Computed values

Within DFT (r2SCAN), interstitial C paired with Al substituting for Cu in Cu [Fm$\bar{3}$m] (108-site supercell, pair separation 4.04 Å, 1 common host neighbor, C coordinated by 6 Cu) is found to have a shortest C-Cu distance of 1.90 Å.
An O atom (bonded to 3 Ga; 3.40 Å from the defect) at interstitial H (charge -1; as H on metal; nearest metals Ga at 1.6 Å, In at 2.2 Å, Ga at 3.0 Å, Zn at 3.0 Å and Ga at 3.3 Å) in In-Ga-Zn oxide (amorphous, 2:3:1 metal atomic ratio) was studied in LAK on r²SCAN geometries (remark: such values missed their lab check; a learned potential made the glass; usually not the lowest form at this charge; includes a lasting rearrangement of the glass), where its quadrupole coupling C_Q of ¹⁷O equals 5.24 MHz.
Si on the C site (Si$_{\mathrm{C}}$) in 4H-SiC [P6$_{3}$mc] (4H polytype, charge +1, spin 1/2, on the quasi-cubic site of C, about C1 symmetry, nucleus: C with 4 Si at 1.85 to 1.90 Å, 3.18 Å from the atom with the most spin) was studied in r²SCAN on HSE06 geometries (remark: in a test radical the isotropic part was over 25% off the all-electron value), where its isotropic ¹³C hyperfine coupling a equals 6.44 MHz and its axial ¹³C hyperfine coupling b (A∥ = a + 2b) equals 3.84 MHz.
A substitutional Pt atom (Pt$_{\mathrm{Si}}$) in Si (most favourable atomic arrangement for each defect charge) was studied in hybrid DFT (HSE06) (remark: the spin is unsure), where its change in formation energy at a hydrostatic volume change of -1.5% (charge -1, Fermi level at the valence band top) equals -19 meV, its change in formation energy at a hydrostatic volume change of +1.5% (charge -1, Fermi level at the valence band top) equals 16 meV, its change in formation energy at +2% biaxial strain in the (001) plane in the most favourable orientation (charge -1, Fermi level at the valence band top) equals -385 meV, its change in formation energy at -1% strain under uniaxial stress along [110] in the most favourable orientation (charge -1, Fermi level at the valence band top) equals -148 meV and its change in formation energy at +1% strain under uniaxial stress along [110] in the most favourable orientation (charge -1, Fermi level at the valence band top) equals -136 meV.
the gas-phase reaction CH2NH → HCN + H2 was studied in CCSD(T)//PBE0-D3(BJ) (remark: not checked against measurements), where its reaction enthalpy at 298 K equals 41.9 kJ/mol.
interstitial H in amorphous In-Zn oxide (In:Zn = 1:1) (mean over sites) was studied in HSE06 (relaxed in HSE06) (remark: a learned potential made the glass; not checked against measurements; the RPA puts such levels lower in energy; some of its traps are shallow in r2SCAN, and may ionise in a larger cell), where its transition level below conduction band (+1/-1) equals -0.92 eV, its transition level below conduction band (+1/-1, after any downhill hop at each charge) equals -0.91 eV and its transition level below conduction band (+1/-1, counting only the hydride at -1) equals -1.17 eV.
Within LAK on r²SCAN geometries, an O atom (bonded to 1 In, 1 Ga and 2 Zn; 2.86 Å from the defect) at an O vacancy (charge 0; the missing O was bonded to 1 In, 1 Ga and 2 Zn; nearest metals Ga at 1.8 Å, Zn at 1.9 Å, Zn at 2.4 Å, In at 2.5 Å and In at 3.4 Å) in In-Ga-Zn oxide (amorphous, 3:1:2 metal atomic ratio) (remark: such values missed their lab check; a learned potential made the glass) is found to have a quadrupole coupling C_Q of ¹⁷O of -2.72 MHz.
Within HSE06 on r²SCAN geometries, a Ga atom (neighbours O at 1.87, 1.91 and 1.92 Å; H at 2.16 Å; nearest metal Ga at 2.81 Å; 1.84 Å from the defect) with the most spin in its sphere at an O vacancy holding one H (charge 0; as H on metal; the missing O was bonded to 3 Ga; nearest metals Ga at 1.8 Å, Ga at 1.9 Å, Ga at 2.1 Å, Ga at 3.1 Å and Ga at 3.3 Å) in Ga$_{2}$O$_{3}$ with an amorphous structure (remark: not checked against measurements; a learned potential made the glass; this method's Ga and In couplings were 30 to 70% too small in two measured radicals; the isotropic part lacks core polarization; this form is never the stable one in HSE06) is found to have an isotropic ⁶⁹Ga hyperfine coupling of 2387 MHz, a principal ⁶⁹Ga hyperfine value (smallest in size) of 2331 MHz, a principal ⁶⁹Ga hyperfine value (middle in size) of 2334 MHz and a principal ⁶⁹Ga hyperfine value (largest in size) of 2497 MHz.
Within RPBE ΔSCF on r²SCAN+rVV10 geometries, a B atom (bonded to 3 Cl, and to Al of the surface) of intact adsorbed BCl3 on clean Al(111) (surface concentration Γ = 0.91 nm⁻²) (remark: its lab check passed, but had no case like this) is found to have a core-level B 1s binding energy (from the Fermi level, calibrated to one measured line) of 191.33 eV.
Within HISS, V_O near the HfO$_{2}$/Si(001) interface (0.3 Å into the amorphous HfO2 from interface 1, the upper (001) face of Si against HfO2, at a site bonded to 1 Hf + 2 Si, Fermi level at the VBM of Si, against O2 molecules) (remark: one site in one model; the defect moves or rebonds away from this site; a nearby site is lower; not checked against measurements) is found to have a formation energy (charge 0) of 5.09 eV.
SiBrI$_{3}$ adsorbed on Si-terminated t-WSi$_{2}$(112) was studied in RPBE//rev-vdW-DF2 (remark: the same calculation in rev-vdW-DF2 missed its lab check on binding energies; an adsorbate has partly split; some starts fell apart, so it may be short-lived), where its harmonic free energy of adsorption at 10 Pa (200 °C) equals 0.48 eV, its harmonic free energy of adsorption at 10 Pa (300 °C) equals 0.73 eV and its harmonic free energy of adsorption at 10 Pa (400 °C) equals 0.98 eV.
Within LAK on r²SCAN geometries, a Ga atom (bonded to 4 O; 3.97 Å from the defect) (the lower in coupling of 2 such) at an O vacancy holding one H (charge -1; as H on metal; the missing O was bonded to 4 Zn; nearest metals Zn at 1.5 Å, Zn at 1.7 Å, In at 2.1 Å, Zn at 2.7 Å and Zn at 3.3 Å) in amorphous In-Ga-Zn oxide (In:Ga:Zn = 1:1:4) (remark: such values missed their lab check; a learned potential made the glass; it may ionize in a larger cell; metals trap two of the electrons, and in HSE06 such forms are almost never as stable as charge +1) is found to have a quadrupole coupling C_Q of ⁷¹Ga of 8.9 MHz.
Within RPBE, the hcp Ru(0001) / 7.2 F atoms per nm² / CsCl-type RuAl(110) junction (listed bottom to top, 15:8 surface-cell match, strain ≤ 2%, close-packed rows parallel) (remark: the same calculation in r2SCAN missed its lab check; an idealized interface; the parted faces rebuild; a lower structure may exist) is found to have a work of separation (at the weakest cut) of 1.97 J/m².
the dissociative (e,2e) ionization of gas-phase MnCl(CO)$_{4}$ to CO⁺ and neutral MnCl(CO)$_{3}$ was studied in PBE0-D3(BJ)//ωB97X-D3(BJ) (remark: not checked against measurements), where its thermochemical threshold energy at 0 K equals 15.03 eV.
Within vdW-DF2, SiMe3F adsorbed on bare RuAl(110) (intact molecule, surface coverage 1.00 nm^-2) (remark: the same calculation in r2SCAN+rVV10 missed its lab check; at best metastable, as a reacted form is lower in r2SCAN+rVV10) is found to have an adsorption energy (negative if bound) of -0.42 eV.
the gas-phase ion-pair formation e⁻ + Si(NMe2)(OMe)2 → Si(NMe2)(OMe)⁺ + OCH3⁻ + e⁻ was studied in CCSD(T)//ωB97X-D3(BJ) (remark: not checked against measurements), where its thermochemical threshold energy at 0 K equals 9.32 eV.
the aqueous species Cu(CH$_{5}$N)(H$_{2}$O)$_{3}$⁺ (roughly seesaw, singlet, ligand bound by 1 amine N; ligand, in any protonation state: methylamine) was studied in ωB97M-V/SMD//B3LYP-D4 with no outer waters, where its Wiberg bond order from Cu to the ligand's amine N equals 0.24, its lowest Wiberg bond order from Cu to water equals 0.06 and its highest Wiberg bond order from Cu to water equals 0.15.
Within r²SCAN+rVV10, the reaction Si-O + H2O → Si-OH + H-O of one molecule with one Si-O bond in carbon-doped oxide (SiCOH) with two CH3 for every three Si (amorphous Si$_{27}$C$_{18}$O$_{45}$H$_{54}$ model) (post-reaction structure for one scissile bond (1.61 Å, chosen for a low TS), attacked Si center bound to 4 O, leaving-group O to 2 Si at 133° to the scissile bond) (remark: the glass is a bond-switching model) is found to have a distance from the attacked Si to the leaving O of 3.44 Å, a distance from the attacked Si to the molecule's O of 1.62 Å, a distance from the molecule's O to the transferred H of 1.84 Å and a distance from the leaving O to the transferred H of 0.97 Å.
Copper interstitial at the 30° Shockley partial in Ge [Fd$\bar{3}$m] (Burgers vector 1/6⟨112⟩, line along ⟨110⟩, glide plane (111), core structure: glide set, with its core atoms paired along the line, one defect per 16.1 Å of line) was studied in dielectric-dependent r²SCAN hybrid on r²SCAN geometries (remark: the same calculation in r2SCAN missed its lab check in Si; an electronic state is unsure), where its binding energy to the dislocation (positive if they attract, Fermi level at mid-gap, charge -1 at the core and +1 in the bulk) equals 0.55 eV.
An H atom (neighbours In at 1.88 Å (which has 5 O), In at 2.00 Å (5 O), In at 2.25 Å (5 O); nearest O at 2.64 and 2.73 Å) at an O vacancy holding two H (charge +2; as one H on metal and a hydroxyl; the missing O was bonded to 3 In; nearest metals In at 1.8 Å, In at 2.2 Å, In at 2.3 Å, In at 3.7 Å and In at 3.7 Å) in amorphous indium-gallium oxide (3:1 In:Ga) was studied in HSE06 on r²SCAN geometries (remark: such values missed their lab check, which had only other elements; a learned potential made the glass; the sign means little, as η is near 1), where its quadrupole coupling C_Q of ²H equals 0.043 MHz and its field-gradient asymmetry η equals 0.90.
the reaction SiCl2F* → SiCl2* + F* on Mo/Si-terminated tetragonal MoSi2(110) was studied in r²SCAN+rVV10//rev-vdW-DF2 (remark: the same calculation in rev-vdW-DF2 missed its lab check; no saddle was found on the path), where its energy of the proposed path's top above the adsorbed reactant equals 0.72 eV.
an Ru-atom interstitial in amorphous SiCN:H film material with hydrogen concentration of 21 at.% (charge state +4, E$_{F}$ at midgap, averaged over the lowest-energy site of each cell) was studied in DD-PBE0 on r²SCAN geometries (remark: not checked against measurements; the glass is a bond-switching model; an electronic state is unsure; the guest binds to a flaw of the glass in some cells; the glass settled further in some cells; charge or spin leaves the guest in some cells), where its solution energy (against a free Ru atom) equals 2.27 eV.
Within DFT (r2SCAN), the C-C pair (C$_{\mathrm{O}}$–C$_{\mathrm{O}}$) in HfZrO$_{4}$ [Pc] (polar orthorhombic polymorph, Hf/Zr ordered on alternate (001) planes, net charge 0, on O sites with coordination shells [2 Hf at 2.12–2.24 Å + 2 Zr at 2.15–2.26 Å] and [2 Hf at 2.13–2.25 Å + 2 Zr at 2.13–2.26 Å]) (remark: such values missed their lab check, which had only other elements) is found to have an initial-state Hf 4f binding-energy shift from the perfect crystal (one atom 5.2 Å from the defect's centre) of -0.14 eV and an initial-state Zr 3d binding-energy shift from the perfect crystal (one atom 5.4 Å from the defect's centre) of 0.14 eV.
one Re atom on free-standing monolayer 1H-MoS2 with one S vacancy in the upper face was studied in rev-vdW-DF2 on r²SCAN+rVV10 geometries (remark: the same calculation in r2SCAN+rVV10 missed its lab check; a second code binds it more weakly; a lower state that displaces an atom of the sheet isn't counted), where its binding energy (at its deepest site, against the free atom, positive if bound) equals 4.60 eV.
A surface Mo atom (bonded to 10 Mo, and to F of the adsorbate; level with the adsorbate-free surface's top heavy atom; one of 5 alike) beside the adsorbed product of the step WF6 → WF5* + F* on clean Mo(110) (surface concentration Γ = 0.89 nm⁻²) was studied in r²SCAN ΔSCF on r²SCAN+rVV10 geometries (remark: its lab check passed, but had no case like this; the product may have lower forms), where its core-level Mo 3d5/2 binding energy (from the Fermi level, calibrated to one measured line) equals 227.78 eV, its core-level Mo 3d5/2 binding-energy shift (relative to the substrate's own line) equals -0.12 eV, its initial-state part of the Mo 3d5/2 shift (relative to the substrate's own line) equals 0.08 eV and its final-state (screening) part of the Mo 3d5/2 shift (relative to the substrate's own line) equals -0.20 eV.
the gas-phase dissociation RuCpCl(CO) → RuCpCl + CO was studied in r²SCAN-D4//ωB97X-D3(BJ) (remark: not checked against measurements), where its bond dissociation energy at 0 K equals 1.85 eV.
Within a collision-limit estimate on PBE0-D3(BJ), the gas-phase reaction SiF3(NHEt) → SiF3 + NHEt (remark: not checked against measurements) is found to have a log10 of an upper bound on the high-pressure rate constant in s⁻¹ (200 °C) of -30.5, a log10 of an upper bound on the high-pressure rate constant in s⁻¹ (300 °C) of -21.9 and a log10 of an upper bound on the high-pressure rate constant in s⁻¹ (400 °C) of -15.8.
Within HSE06 on r²SCAN+rVV10 geometries, substoichiometric polar Pca2_1 Hf$_{0.5}$Zr$_{0.5}$O$_{2}$ with uncompensated oxygen vacancies occupying 3.12% of the O sublattice (cell relaxed to zero stress, single Hf$_{16}$Zr$_{16}$O$_{62}$ SQS, lowest-energy polarization inversion path found with no imposed uniformity, 32 f.u.) (remark: not checked against measurements; a path that begins at a vacancy wasn't tried) is found to have a switching barrier of 63.8 meV per formula unit.
Within one-shot HSE06 on r²SCAN+rVV10 orbitals and geometries, a t-HfO$_{2}$ (112) slab in vacuum (P42/nmc, 5 cation layers) (indexed with a = 3.6 Å, b = 3.6 Å, c = 5.2 Å, no adsorbates, symmetry imposed) (remark: not checked against measurements; keeps its phase only while its symmetry is held) is found to have a surface energy (mean of both faces) of 1.8 J/m2 and an energy relative to the bulk monoclinic (P21/c) phase of 960.2 meV per cation.
Within ωB97M-V//ωB97X-D3(BJ), gaseous B(SMe)2 (name: bis(methanethiolato)boron) (remark: not checked against measurements) is found to have an adiabatic ionization energy of 6.26 eV.
the gas-phase dissociation HfCl4(OMe2) → HfCl4 + Me2O was studied in PBE0-D3(BJ)//ωB97X-D3(BJ) (remark: not checked against measurements), where its bond dissociation energy at 0 K equals 0.69 eV.
Within PBEsol ΔSCF on r²SCAN+rVV10 geometries, a C atom (in C4F5; bonded to 2 C and F; C-C 1.33 to 1.43 Å, C-F 1.37 Å) of reacted hexafluorobutadiene (split into C4F5 (on N) and F (on Si)) on Si$_{3}$N$_{4}$ (amorphous, 4.3 NH$_{2}$ + 4.3 NH per nm²) (surface concentration Γ = 0.86 nm⁻²) (remark: its lab check passed, but had no case like this; one small patch, and a learned potential made the glass; the surface is metastable, as it has a lower form; other products may be lower; less sure, as electrons probably drifted into a level that the hole pulls down) is found to have a core-level C 1s binding energy (from the vacuum level of the adsorbate-free surface, calibrated to one measured line) of 291.40 eV.